| Compound | Symmetry | Case | Functional | Remark | Result |
|---|---|---|---|---|---|
| GeSi2O6 | #5 | +0.8% uniaxial strain parallel to [100] | PBEsol | doubtful | direction-averaged hole mass m_h (harmonic mean) 3.364 m_0 |
| Cd3SSe2 | #146 | (0001) plane strained biaxially by +3%, remaining dimensions unchanged | r2SCAN | doubtful | E_strained − E_unstrained 16.50 meV per atom |
| CdPtInPb | #216 | - | PBE | - | cell volume per atom 23.1 A^3/atom |
| Zr2CN | P4/mmm | +2.25% uniaxial strain along [100], other dimensions held | vdW-DF-cx | - | theoretical electronic band gap 0.00 eV |